Computed values

Task: estimate the PBEsol+D3(BJ) result for PbCdSTe (P3m1, #156).
Answer: V/N 32 Å³/atom

Task: estimate the WC result for Ge$_{2}$Si (P3m1, #156).
Answer: V/N 22 Å³/atom

Q: What does MACE-MPA-0 (machine-learned potential) give for HfZr$_{3}$Mo$_{6}$Cr$_{2}$ (R3m, #160)?
A: The V/N is 17 Å³/atom.

Q: What does r²SCAN give for ScGa$_{2}$AlN$_{4}$ (P$\bar{4}$2m, #111) (-2.4% biaxial strain in the (100) plane)?
A: The V/N is 12 Å³/atom.

Task: estimate the GGA-PBEsol result for BaSrAlNbO$_{6}$ (F$\bar{4}$3m, #216).
Answer: V/N 12 Å³/atom

Task: estimate the r²SCAN result for MnFeB2 (Imm2).
Answer: V/N 8 Å³/atom

Task: estimate the r²SCAN result for NaSrSb (F$\bar{4}$3m, #216).
Answer: V/N 37 Å³/atom

Q: What does PBEsol+D3(BJ) give for SrAl$_{2}$S$_{4}$ (I422, #97)?
A: The V/N is 22 Å³/atom.

Task: estimate the PET-OMAD-S (machine-learned potential) result for SrSc$_{2}$Se$_{4}$ (Fd$\bar{3}$m, #227).
Answer: V/N 28 Å³/atom

Task: estimate the GGA-PBEsol result for InGa$_{2}$AsSb$_{2}$ (P3m1, #156) (-1.2% biaxial strain in the (0001) plane).
Answer: V/N 28 Å³/atom

Q: What does GGA-PBEsol give for TiSiC$_{2}$ (P$\bar{4}$m2, #115) (-1% uniaxial strain along [110])?
A: The V/N is 12 Å³/atom.

Q: What does r2SCAN+SOC give for Hf2BC (Amm2)?
A: The V/N is 12 Å³/atom.

Task: estimate the r2SCAN+rVV10 result for Ca$_{2}$AgAlTe$_{4}$ (I$\bar{4}$2m, #121).
Answer: V/N 37 Å³/atom

Task: estimate the GGA-PBEsol result for LiYSe2 (P3m1).
Answer: V/N 24 Å³/atom

Q: What does HSE give for In$_{2}$Al$_{2}$N$_{3}$As (Cmm2, #35) (at 3 GPa)?
A: The V/N is 15 Å³/atom.

Task: estimate the r²SCAN result for Ta$_{2}$Mo$_{3}$ (I4/mmm, #139).
Answer: V/N 16 Å³/atom